## Cs₂SrPbF₆ [Fm3̄m, no. 225]
LDA results
remark: doubtful: it includes the strain energy of another functional's geometry
alloy formation enthalpy from the Pm3̄m parent compounds CsSrF₃ and CsPbF₃: 3.511 meV/atom